At the r2SCAN level, Be2HgTe4Zn (P3m1) shows a lowest zone-center optical phonon frequency (negative if imaginary) of 22.66 cm^-1.
At the LDA level, KNaCu2Se2 (P-3m1) (remark: doubtful: it includes the strain energy of another functional's geometry) shows a heat of formation of -0.64 eV atom⁻¹.
According to PBEsol, NiTiZr (P4/nmm) (same cell size and shape as ZrTiPd) (remark: without LO-TO splitting) has a highest-frequency Γ mode without LO–TO splitting of 262 cm^-1.
At the PBEsol level, As2GaIn4Sb3 (R3m) shows a heat of formation of -0.11 eV atom⁻¹.
According to MGGAC, BeMn3Te4 (P3m1) (on the lattice of BeCd3Te4) has a maximum atom-resolved spin moment of 4.554 Bohr magnetons.
At the evGW@r2SCAN level, GeO3Zn (R-3) (same cell size and shape as ZnHfO3) shows a calculated direct band gap of 3.177 eV.
At the LDA level, BaNb2O6Sr (Fm-3m) (under 10 GPa pressure) shows an electronic density of states near the Fermi level (within about 0.2 eV) of 0.210 states/eV per atom.
At the GAM level, Sr2HfPtO6 (C2/m) (-1.5% biaxial strain in the (001) plane) shows a calculated direct band gap of 1.851 eV.
According to r2SCAN, Sc2Se2Te (Immm) (under 4 GPa pressure) has a d_max from Sc to its first coordination shell of 2.849 Å and a (V − V_0)/V_0 of -7.591 %.
At the r2SCAN level, AlC2O6Rb (R-3) shows an electron effective mass m* of 1.40 m_e.
According to TASK, RaAs2O6 (P-31m) has a directionally averaged hole effective mass (harmonic mean) of 2.177 m_e.
According to GFN1-xTB (tight binding), NbSi4C5 (I-4) has a lowest zone-center optical phonon frequency (negative if imaginary) of 178.4 cm^-1.